Calculated properties

formula	symmetry	case	theory	remark	result
WZn₂CdN₄	Pmn2₁	-	DFT (r2SCAN)	-	magnetic moment 0.00 μB/atom
Bi₂Mn₂CaSrH₂	P3m1	-	hybrid DFT (HSE06)	-	volume per atom 23.0 Å^3/atom
Ca₂O₂F₂ (11-2) surface	P-1	-	r2SCAN+rVV10	-	surface energy per unit area 0.77 J/m²
ZnAg₂GeTe₄	I-4	temperature: 300, bands: hse06, carriers: electrons, doping: 19	phonons at Γ and the response to a field (r2SCAN+rVV10)	-	DC dielectric constant specified in the AMSET settings 13.7; effective PO phonon energy ħω_PO 19 meV
Mg₂LaSbO₆	R3	temperature: 300, grain: 20	Boltzmann equation in PET-MAD, on a structure that the potential relaxed and DFT didn't	-	mean LTC in 20 nm grains at 300 K from Boltzmann transport calculations using a machine-learned force field 1.84 W m⁻¹ K⁻¹
ZnNiLuGe₂ (116) surface	I-4m2	ISPIN = 1	DFT (PBEsol)	-	surface energy per unit area 1.19 J/m²
Be₃GePN₅	P1	-	evGW0 from r2SCAN	-	smallest direct gap from eigenvalue self-consistent GW0 6.04 eV
corundum-type vanadium trioxide	-	-	DFT (r2SCAN)	the magnetic order is undecided	magnetic moment 0.00 μB/atom
rhombohedral BaCeO3	R-3c	-	r2SCANh, of the electrons alone, at long wavelengths	-	linear birefringence 0.039; refractive index (RI) 2.137
Ta2CuZn3	P63/mmc	-	DFT (r2SCAN)	the magnetic order is undecided	magnetic moment 0.08 μB/atom
Ba₁₆GeO₁₇	P1	-	r2SCAN+rVV10	-	theoretical Kane energy parameter of the lowest vertical band-to-band transition 0.01 eV
GaCs₂P	I-4	-	DFT (r2SCAN)	-	volume per atom 40.5 Å^3/atom